First-principles data

AFQMC on cohesion (with the RPA's size correction) predicts that Li2ZnGeO4 (Pc, no. 7) has an E_coh (AFQMC) of 4.563 eV/atom and a correlation share of E_coh of 36 %.